First-principles data

compound & space group & case & functional & remark & effective mass of electrons [m_e] \\
\hline
VNbO5 & P4/nmm & +1.5% uniaxial strain along [100] & optB88-vdW & doubtful & 1.47 \\
AlB₅N₄P₂ & P6̄m2, #187 & - & rVV10 & - & 0.42 \\
InLaS₂ & R3̄m, #166 & at 0.5 GPa & AM05 & - & 1.22 \\
ordered Hf₀.₅Ti₀.₅NiSi & R3m, #160 & - & r2SCAN meta-GGA & - & 0.78 \\
ZnInCsF₆ & P312, #149 & - & PBEsol+U & - & 0.62 \\
ZnPbMgSe₃ & P6₃mc, #186 & at 6 GPa & TASK & - & 0.63 \\
K2PtF6 & P-3m1 & - & SCAN & doubtful & 3.14 \\
PtSrF₆ & Fm3̄m, #225 & - & r2SCAN meta-GGA & doubtful & 1.62 \\